Calculations on Rh (elemental rhodium) in Fm-3m (in hydrostatic tension) with DFT (r2SCAN) (remark: run without spin, though a magnetic state lies lower at the highest stress; past the first instability in r2SCAN) yield a shortest interatomic distance d(Rh–Rh) at the highest stress for pairs that were neighbours before straining of 3.01 Å and a longest Rh–Rh bond length at peak stress (bonds as defined in the unstrained crystal) of 3.01 Å.